Computed values

Na₃Ag₂AuC₆ in C2/m by PBEsol+SOC (remark: doubtful: it includes the strain energy of another functional's geometry) -> energy of formation 0.43 eV/atom
CaRuNiO₆ in P312 by hybrid DFT (HSE06) -> energy of formation -1.22 eV/atom
TiTaAl₂ in Cmmm by hybrid DFT (HSE06) -> energy of formation -0.39 eV/atom
ordered HgSe₀.₄Te₀.₆ in R3m, on the lattice of Cd5Se2Te3 by HISS -> calculated band gap 0.00 eV
Mg3AlB8 in P6/mmm by DFT (r2SCAN) -> density of states within about 0.4 eV of the Fermi level 0.181 states/eV per atom
BiSbSeTe₂ in P2/m, -0.75% uniaxial strain along [010] by r2SCAN+D3(BJ) -> energy relative to the unstrained cell 0.359 meV/atom, uniaxial stress, positive in tension -0.478 GPa
CaMg₂Te₃ in Immm by MACE-MPA-0 (machine-learned potential) -> energy of formation -1.09 eV/atom
InAl₂As₃ in Imm2 by DFT (r2SCAN) -> lowest optical phonon at the zone centre (negative if imaginary) 71.62 cm⁻¹, mean lattice thermal conductivity at 300 K 26.80 W/(m K), mean lattice thermal conductivity at 300 K with a single isotope of each element 26.86 W/(m K)
ZnTeO₄ in P2/c by DFT-PBEsol -> mean electron mass 0.23 m_e
Hf₂ZrSnSe₈ in P3m1, +2.4% shear strain between [11-20] and [0001] by r2SCAN+D3(BJ) -> mean distance to the nearest neighbour 2.681 Å, shortest distance from Sn to its first shell of neighbours 2.693 Å, longest distance from Sn to its first shell of neighbours 2.704 Å
Ta₃In in P4/mmm by PET-OMat-S (machine-learned potential) -> energy of formation 0.06 eV/atom
NaBiS2 in R3m by TASK -> mean electron mass 0.32 m_e
LaAgPb in P6₃mc by DFT-PBEsol -> volume 26.5 Å³/atom
FeRhCu4 in Amm2 by DFT (r2SCAN) -> net moment 0.59 μB/atom
Ag₂ZnSiS₂Se₂ in C2 by DFT-PBEsol -> hole mass (harmonic mean over directions) 0.983 m_e, shear modulus (Hill average) 20.05 GPa, Young's modulus (Hill average) 54.58 GPa, highest zone-centre vibration of the computed cell 482.5 cm⁻¹, Poisson's ratio (Hill average) 0.361, longitudinal speed of sound in a polycrystal 4.257 km/s
Sn₃Ge₃S₂Se₂Te₂ in Cm by DFT-PBEsol (remark: doubtful: the cell and its end members may not have kept one structure) -> energy of mixing from Ge3SSeTe and Sn3SSeTe in the Cm structure 19.29 meV/atom